DFT results

Task: estimate the r2SCAN meta-GGA result for KAg₂₃GdAl₇F₄₈ (space group P1) (remark: the magnetic order is undecided).
Answer: largest atomic moment 6.82 μB, magnetisation 0.08 T and lead of parallel spins over the best other order 0.0 meV per magnetic atom

Task: estimate the r2SCAN meta-GGA result for lanthanum aluminum nitride (La₄AlN₃) (space group P6₃/mmc) (remark: the magnetic order is undecided).
Answer: largest atomic moment 0.21 μB, magnetisation 0.00 T, size of the spin polarisation at Fermi level 0.00 % and lead of parallel spins over the best other order 0.0 meV per magnetic atom

Q: What does r²SCAN+U give for Mg₃FeSi₄O₁₂ (space group Pm) (remark: the magnetic order is undecided)?
A: The largest atomic moment is 3.44 μB, the magnetisation is 0.00 T and the lead of parallel spins over the best other order is 0.0 meV per magnetic atom.

Task: estimate the r²SCAN+rVV10 result for intermetallic K₂Ca₇ (space group P-3m1).
Answer: largest atomic moment 0.08 μB, magnetisation 0.00 T, size of the spin polarisation at Fermi level 0.00 % and lead of parallel spins over the best other order -13.4 meV per magnetic atom

Q: What does r²SCAN+U+rVV10 give for Ba3Fe2O5Br2 (space group I213)?
A: The largest atomic moment is 3.65 μB, the magnetisation is 0.00 T and the lead of parallel spins over the best other order is -233 meV per magnetic atom.

Q: What does r2SCAN meta-GGA give for silver platinum fluoride (Ag₆PtF₁₂) (space group R-3)?
A: The largest atomic moment is 0.21 μB, the magnetisation is 0.08 T, the size of the spin polarisation at Fermi level is 100 % and the lead of parallel spins over the best other order is 6 meV per magnetic atom.

Q: What does r²SCAN+rVV10 give for Bi₂Mn(TeO₆)(SeO₄)₂ (space group P-31c)?
A: The largest atomic moment is 2.49 μB, the magnetisation is 0.00 T and the lead of parallel spins over the best other order is -6 meV per magnetic atom.

Q: What does r2SCAN meta-GGA give for Mn3ZnGa4 (space group P4/mmm)?
A: The largest atomic moment is 3.47 μB, the magnetisation is 0.00 T, the size of the spin polarisation at Fermi level is 0.00 % and the lead of parallel spins over the best other order is -68 meV per magnetic atom.

Task: estimate the PBE0 result for NaCa6GdF16 (space group P-6m2) (remark: the magnetic order is undecided).
Answer: largest atomic moment 6.89 μB, magnetisation 0.27 T and lead of parallel spins over the best other order 0.0 meV per magnetic atom

Task: estimate the r²SCANh result for BeGa₂₃Nb₅PO₄₈ (space group Cm) (remark: the magnetic order is undecided).
Answer: largest atomic moment 0.19 μB and magnetisation 0.01 T

Q: What does r2SCAN meta-GGA give for copper niobium oxide (CuNbO₄) (space group I4₁md)?
A: The largest atomic moment is 0.96 μB, the magnetisation is 0.00 T and the lead of parallel spins over the best other order is -63 meV per magnetic atom.

Task: estimate the r2SCAN meta-GGA result for intermetallic FeBe (space group P4/mmm).
Answer: largest atomic moment 2.38 μB, size of the spin polarisation at Fermi level 48 % and lead of parallel spins over the best other order 58 meV per magnetic atom